{"formula": "KO3Zr", "sg": "C2/m, No. 12", "xc": "PBEsol", "me* [m_0]": 0.99}
{"formula": "CsH4N2Na", "sg": "Pm, No. 6", "xc": "rMS-RPBEl", "me* [m_0]": 0.50}
{"formula": "Sc2YGaN4", "sg": "R3m", "xc": "PBEsol", "me* [m_0]": 0.31}
{"formula": "In2Si2TeS5", "sg": "Cm", "xc": "HSE06+D3(BJ)", "me* [m_0]": 0.20}
{"formula": "As3Ga5In2P4", "sg": "Cm, No. 8", "xc": "r²SCAN", "me* [m_0]": 0.08}
{"formula": "CdNa2Se4Sn", "sg": "I-4, No. 82", "xc": "r2SCAN+D3(BJ)", "me* [m_0]": 0.26}
{"formula": "CdHgSe4Zn2", "sg": "P-42m, No. 111", "xc": "r²SCAN", "me* [m_0]": 0.08}
{"formula": "N2OTiZr", "sg": "C2/m, No. 12", "xc": "r²SCAN", "remark": "doubtful", "me* [m_0]": 0.94}